Computed values

TiSnS3Se [P3m1, #156], neutral antisite Ti on the Sn sublattice (Ti_Sn) (next to 6 S), 36-atom cell
functional: r²SCAN+D3(BJ)
net spin magnetisation per cell: 0.087 μB
maximum local spin moment: 0.051 μB

(001) α-cristobalite silicon dioxide surface, 10.6 Å film
functional: HSE06@PBE
E_vac − E_CBM: 4.07 eV
measured: SiO2 (phase not stated): electron affinity = 0.9 eV

(010) ZrPtSi2 surface [Pmc2_1, #26], 6.9 Å film
functional: PBE
DOS near E_F (about ±0.2 eV): 0.696 states/eV per atom

(110) vacancy-ordered double perovskite cesium hexabromoplatinate surface [Fm-3m, #225], 15.6 Å film
functional: PET-OMAD-S (machine-learned potential)
surface energy per unit area: 0.09 J/m^2

(100) ordered Sn0.5Ge1.5Pb surface [I-4m2, #119], 4.5 Å film
functional: PBE
E_vac − E_CBM: 4.02 eV

(100) ordered TiSi0.5Ge0.5 surface [C2/m, #12], 8.7 Å film
functional: MACE-MPA-0 (machine-learned potential)
surface energy per unit area: 1.05 J/m^2

NbRh, (110) film, about 8 Å thick, with Co for the outermost Rh
functional: PBEsol
mean NN distance: 2.623 angstrom
geometric thickness (center to center of the outermost atoms): 5.877 angstrom
minimum distance d_min from a substitution site to any atom in the rest of the slab: 2.578 angstrom

Ti2TaNbRu4 [P4/mmm], Bi substituting for Ta, 1 in 4
functional: PBEsol
energy of substitution: 1.78 eV